DFT results

Pnma Co2Si (001)/Pnma MoO3 (100) stack by r2SCAN+rVV10 -> minimum interfacial distance 1.69 Å, interface dipole -1.79 eV
P-3m1 Ta2C (0001)/F-43m CdS (111)A stack by r2SCAN+rVV10 -> minimum interfacial distance 2.44 Å, interface dipole 1.09 eV
P213 CoSi (100)/P-4m2 InGaP2 (100) [zincblende (110)] stack by r2SCAN+rVV10 -> minimum interfacial distance 2.19 Å, interface dipole -0.29 eV
I41/amd Sn(110) on P4/nmm LaOBr(001) by r2SCAN+rVV10 -> minimum interfacial distance 3.69 Å, interface dipole -0.14 eV
Cmcm TiSi2(001) on Fm-3m CaSe(100) by r2SCAN+rVV10 -> minimum interfacial distance 2.85 Å, interface dipole 1.03 eV
Fm-3m Ni(111) on P63/mmc Li3As(0001) by r2SCAN+rVV10 -> minimum interfacial distance 2.34 Å, interface dipole 3.04 eV
Im-3m Mo(110) on Fd-3m Bi2Sn2O7(110) by r2SCAN+rVV10 -> minimum interfacial distance 2.04 Å, interface dipole 0.68 eV
Pmmn CuTe (001)/Pnma LaLuO3 (111) stack by r2SCAN+rVV10 -> minimum interfacial distance 2.92 Å, interface dipole 0.38 eV
Pm-3m Ni3Si (100)/P3121 Te (10-10) stack by r2SCAN+rVV10 -> minimum interfacial distance 2.41 Å, interface dipole 0.59 eV
P-62m Pd2Si (0001)/P-3m1 MgO2H2 (0001) stack by r2SCAN+rVV10 -> minimum interfacial distance 2.56 Å, interface dipole 1.30 eV
I41/amd MoB (001)/I4/mmm Ca4As2O (001) stack by r2SCAN+rVV10 -> minimum interfacial distance 2.85 Å, interface dipole 1.65 eV
P42/mnm CoGa3 (001)/I-42d CuAlTe2 (001) stack by r2SCAN+rVV10 -> minimum interfacial distance 2.31 Å, interface dipole -0.81 eV
Pmmn Ag3Sn (021)/Fm-3m Ba2MgWO6 (111) stack by r2SCAN+rVV10 -> minimum interfacial distance 2.16 Å, interface dipole 2.28 eV
R-3m Bi (01-12)/Fm-3m Mg2Sn (110) stack by r2SCAN+rVV10 -> minimum interfacial distance 3.16 Å, interface dipole 0.11 eV
P42/mnm RuO2 (100)/F-43m BP (110) stack by r2SCAN+rVV10 -> minimum interfacial distance 1.42 Å, interface dipole 0.19 eV
Im-3m Ra(100) on Fdd2 Sr3As4(110) by r2SCAN+rVV10 -> minimum interfacial distance 3.17 Å, interface dipole -0.84 eV
Pm-3n Nb3Ge (110)/Pnma GdGaO3 (100) stack by r2SCAN+rVV10 -> minimum interfacial distance 2.00 Å, interface dipole -0.37 eV
P4/nmm ZrSiS (001)/Fd-3m Si (100) stack by r2SCAN+rVV10 -> minimum interfacial distance 2.28 Å, interface dipole -0.04 eV
Fd-3m LaPt2 (111)/R-3 ZnSnF6 (01-12) stack by r2SCAN+rVV10 -> minimum interfacial distance 2.31 Å, interface dipole -2.20 eV
Pm-3m ScAl3(100) on F-43m InAs(100) by r2SCAN+rVV10 -> minimum interfacial distance 2.53 Å, interface dipole -0.35 eV
P63/mmc Tc (10-10)/Fm-3m SnTe (100) stack by r2SCAN+rVV10 -> minimum interfacial distance 2.67 Å, interface dipole 0.30 eV
I4/mmm NbGa3 (101)/R3m Sb2TeSe2 (0001) stack by r2SCAN+rVV10 -> minimum interfacial distance 2.54 Å
Pnma CoB (001)/P-3m1 Ba5Nb4O15 (0001) stack by r2SCAN+rVV10 -> minimum interfacial distance 2.02 Å, interface dipole 2.84 eV
P63/mmc Ru (0001)/Fm-3m CaF2 (111) stack by r2SCAN+rVV10 -> minimum interfacial distance 2.26 Å, interface dipole 1.40 eV